DFT results

Calculations on cubic Ag2O with MACE-MPA-0+D3(BJ) (machine-learned potential) yield a lowest optical phonon at the zone centre (negative if imaginary) of 27.19 cm⁻¹.
Calculations on ordered InSb0.75P0.25 in P-43m, cubic with LDA yield a lowest optical phonon at the zone centre (negative if imaginary) of 42.08 cm⁻¹.